Simulation summary

Crystal  Space group  System  Theory  Remark  Result
rhombohedral Sr3Al2Hf3O12  R3, no. 146  neutral antisite Hf on the Al sublattice (HfAl) (site 2 of 2), 40-atom supercell, referenced to the pure elements  MACE-MPA-0 (machine-learned potential)  -  ΔEf -1.50 eV
hexagonal CrMo2CN2  P-6m2, no. 187  -  BLYP  doubtful: it includes the strain energy of another functional's geometry  E_f -0.40 eV/atom
monoclinic MnCoO4  C2/m, no. 12  sheet, 3L  HISS  -  net magnetic moment μ 0.67 μ_B/atom
monoclinic LaYNi2Ge4  C2, no. 5  -  HSE06  -  near-Fermi-level density of states (DOS, window half-width ≈ 0.4 eV) 0.321 states/eV per atom